How well do first-principles methods describe ThBC (P4122)?

Density. Calculations give 9.29 g/cm³ with r²SCAN and 9.37 g/cm³ with r2SCAN+rVV10. In the lab it is 9.47 g/cm³ (from unit cell).